DFT results

* a-SiO2 with OH coverage of 4.1 nm⁻², C atom (in a molecule with no bond to the surface; bonded to 3 H and C) of intact adsorbed EtCOOH, at a coverage of 0.69/nm²: r2SCAN+rVV10 (remark: one small patch, and a learned potential made the glass; the surface is metastable, as it has a lower form) bond length C-H 1.09 Å, bond length C-C 1.52 Å, height above the adsorbate-free surface's top heavy atom -1.0 Å